Computed values

rock-salt BeTe was studied in PBEsol+D3(BJ)+SOC, where its density of states within about 0.2 eV of the Fermi energy equals 0.392 states/eV per atom and its average Fermi velocity equals 5.806 10⁵ m/s. Within PBEsol, Ti6Al2O (space group Fm-3m, No. 225) (lattice fixed to that of Ti6Ga2O) is found to have a theoretical E_g of 0.0 eV. V2NbC2 (space group C2/c, No. 15) was studied in PET-OMat-S (machine-learned potential), where its B_0 equals 221 GPa. Within r2SCAN, PtNiGe (space group P4/nmm, No. 129) is found to have a phonon-limited basal-plane resistivity at 300 K of 10.45 μΩ-cm, a phonon-induced electrical resistivity in the c direction at 300 K of 14.02 μΩ-cm, an electron-phonon coupling strength λ of 0.117 and a mean free path of electrons at 300 K of 26.01 nm.